Formula; Symmetry; Functional; Magnetic moment [μ_B/atom]
SnCrSr₂O₆; No. 12; r2SCAN+U; 0.2
RuSnAcO₆; No. 163; r2SCAN; 0.0
Ti2NbSe4; C2/m; r2SCAN; 0.0
Co₃Fe₅; No. 12; r2SCAN; 2.4
Rb2LiUBr6; Fm-3m; r2SCAN+U; 0.3
YMn3Ni2; Cmmm; r2SCAN; 0.0
Ru₂CaSrO₆; No. 26; r2SCAN; 0.4
Ni₁₇Sr₂; No. 166; r2SCAN; 0.5
NpMnNaBr₆; No. 163; r2SCAN+U+rVV10; 0.0
Nb₂EuRb₂O₇; No. 139; r2SCAN; 0.0
BePt₄Ce₂Si₃; No. 115; r2SCAN; 0.0
PtKF₆; No. 166; r2SCAN; 0.1
UY₃Rb₄Te₈; No. 166; r2SCAN+rVV10; 0.2
Sc5Ni2Te2; Pnma; r2SCAN; 0.0
Ni₉ScLa₂; No. 166; r2SCAN; 0.0
In₄MnZnSe₈; No. 81; r2SCAN+rVV10; 0.0
Mo₂NbTi₂; No. 166; r2SCAN; 0.1
K2Mn(SO4)F3; P21/c; r2SCAN+U; 0.0
CrSc₂B₆; No. 55; r2SCAN; 0.0
Li4CoCrO6; C2; r2SCAN+U; 0.2
Y4ZnAl3; Imm2; r2SCAN; 0.1
Pd₂MnMg; No. 123; r2SCAN; 1.2
Zr5Ga2Si; I4/mcm; r2SCAN; 0.4
V4Ga2N; I41/amd; r2SCAN; 0.3
Pd₄Sc₄Y₅; No. 87; r2SCAN; 0.0
Tc₂FeRbO₈; No. 164; r2SCAN+U; 0.2
GaAg₃La₄; No. 123; r2SCAN; 0.0
AgCl₂; No. 12; r2SCAN+rVV10; 0.0
AgScY; No. 107; r2SCAN; 0.5
Hf₂PaNa₃Se₆; No. 12; r2SCAN; 0.0
Fr5PuO6; C2/m; r2SCAN+rVV10; 0.1
TiK₃Cl₆; No. 14; r2SCAN+U+rVV10; 0.1